First-principles data

Ba2HfTe2S2 (I4/mmm) / r2SCAN+rVV10 / first moment of the normalized barium partial phonon density of states: 79 cm⁻¹ / first moment of the normalized hafnium partial phonon density of states: 111 cm⁻¹ / first moment of the normalized tellurium partial phonon density of states: 91 cm⁻¹ / first moment of the normalized sulfur partial phonon density of states: 222 cm⁻¹
CaMgPt (#62) / r²SCAN / first moment of the normalized calcium partial phonon density of states: 166 cm⁻¹ / first moment of the normalized magnesium partial phonon density of states: 231 cm⁻¹ / first moment of the normalized platinum partial phonon density of states: 77 cm⁻¹
Ag3NbSe4 (P-43m) / r2SCAN+rVV10 / first moment of the normalized silver partial phonon density of states: 92 cm⁻¹ / first moment of the normalized niobium partial phonon density of states: 213 cm⁻¹ / first moment of the normalized selenium partial phonon density of states: 156 cm⁻¹
V2O3F (Cmcm) / r2SCAN+U / first moment of the normalized vanadium partial phonon density of states: 323 cm⁻¹ / first moment of the normalized oxygen partial phonon density of states: 454 cm⁻¹ / first moment of the normalized fluorine partial phonon density of states: 315 cm⁻¹
Tb3CuSiS7 (P63) / r²SCAN / first moment of the normalized terbium partial phonon density of states: 102 cm⁻¹ / first moment of the normalized copper partial phonon density of states: 149 cm⁻¹ / first moment of the normalized silicon partial phonon density of states: 398 cm⁻¹ / first moment of the normalized sulfur partial phonon density of states: 257 cm⁻¹
Hg2CdTeSe2 (#36) / r2SCAN+rVV10 / first moment of the normalized mercury partial phonon density of states: 57 cm⁻¹ / first moment of the normalized cadmium partial phonon density of states: 96 cm⁻¹ / first moment of the normalized tellurium partial phonon density of states: 109 cm⁻¹ / first moment of the normalized selenium partial phonon density of states: 145 cm⁻¹
Cs3Sr2PaS6 (#12) / r2SCAN+rVV10 / first moment of the normalized cesium partial phonon density of states: 61 cm⁻¹ / first moment of the normalized strontium partial phonon density of states: 120 cm⁻¹ / first moment of the normalized protactinium partial phonon density of states: 116 cm⁻¹ / first moment of the normalized sulfur partial phonon density of states: 202 cm⁻¹
CaAl4O7 (#15) / r²SCAN / first moment of the normalized calcium partial phonon density of states: 236 cm⁻¹ / first moment of the normalized aluminum partial phonon density of states: 469 cm⁻¹ / first moment of the normalized oxygen partial phonon density of states: 493 cm⁻¹
Ti7TaC8 (#225) / r²SCAN / first moment of the normalized titanium partial phonon density of states: 301 cm⁻¹ / first moment of the normalized tantalum partial phonon density of states: 167 cm⁻¹ / first moment of the normalized carbon partial phonon density of states: 596 cm⁻¹
gamma-AgI / r2SCAN+rVV10 / first moment of the normalized silver partial phonon density of states: 68 cm⁻¹ / first moment of the normalized iodine partial phonon density of states: 85 cm⁻¹
KVO3 (#57) / r²SCAN / first moment of the normalized potassium partial phonon density of states: 116 cm⁻¹ / first moment of the normalized vanadium partial phonon density of states: 404 cm⁻¹ / first moment of the normalized oxygen partial phonon density of states: 416 cm⁻¹
CsReF8 (#129) / r²SCAN / first moment of the normalized cesium partial phonon density of states: 57 cm⁻¹ / first moment of the normalized rhenium partial phonon density of states: 212 cm⁻¹ / first moment of the normalized fluorine partial phonon density of states: 353 cm⁻¹
Ca2Bi2Se5 (#164) / r2SCAN+rVV10 / first moment of the normalized calcium partial phonon density of states: 179 cm⁻¹ / first moment of the normalized bismuth partial phonon density of states: 75 cm⁻¹ / first moment of the normalized selenium partial phonon density of states: 125 cm⁻¹
ZnSbF7 (#74) / r²SCAN / first moment of the normalized zinc partial phonon density of states: 183 cm⁻¹ / first moment of the normalized antimony partial phonon density of states: 243 cm⁻¹ / first moment of the normalized fluorine partial phonon density of states: 312 cm⁻¹
Ba2CaCu3F14 (#15) / r²SCAN / first moment of the normalized barium partial phonon density of states: 90 cm⁻¹ / first moment of the normalized calcium partial phonon density of states: 218 cm⁻¹ / first moment of the normalized copper partial phonon density of states: 266 cm⁻¹ / first moment of the normalized fluorine partial phonon density of states: 282 cm⁻¹
Ag3VSeS3 (#160) / r2SCAN+rVV10 / first moment of the normalized silver partial phonon density of states: 87 cm⁻¹ / first moment of the normalized vanadium partial phonon density of states: 279 cm⁻¹ / first moment of the normalized selenium partial phonon density of states: 152 cm⁻¹ / first moment of the normalized sulfur partial phonon density of states: 265 cm⁻¹